We ran r²SCAN on the (10-10) surface of TaAs (P63/mmc) (17.3 Å film) and found that its calculated energy gap is 0.00 eV. We ran HSE06+D3(BJ) on a freestanding sheet of Lu2PbCl2 (R-3m, no. 166) (layer count 1) (remark: doubtful: it includes the strain energy of another functional's geometry) and found that its formation energy from the elements is -1.42 eV per atom.